DFT results

[r²SCAN+U] Li3FePtO5 (space group C2/m): theoretical electronic band gap = 1.1 eV
[r²SCAN+U+rVV10] triclinic AgFeCl₆ (space group P1̄, no. 2): theoretical electronic band gap = 0.7 eV
[GW (G0W0@r²SCAN)] LiF (space group P-6m2), start: r²SCAN: theoretical electronic band gap = 14.5 eV [lab value: LiF (rock salt, Fm-3m): band gap = 13.7 eV (mostly low-temperature values)]
[HSE06] orthorhombic TlGaO₂ (space group Cmce, no. 64): theoretical electronic band gap = 3.2 eV
[r²SCAN] monoclinic CaAlSiN₃ (space group Pc, no. 7): theoretical electronic band gap = 4.0 eV [lab value: CaAlSiN3 (Cmc21): optical gap = 5.3 eV (powder, absorption edge, approximate, diffuse reflection)]
[r²SCAN] orthorhombic Mg₃SiSe₄Cl₂ (space group Pnma, no. 62): theoretical electronic band gap = 3.3 eV
[r²SCAN+D4] monoclinic C₄O₂NCl₃ (space group P2₁, no. 4): theoretical electronic band gap = 2.2 eV
[r²SCAN+rVV10] tetragonal AsF₅ (space group I4/m, no. 87): theoretical electronic band gap = 5.1 eV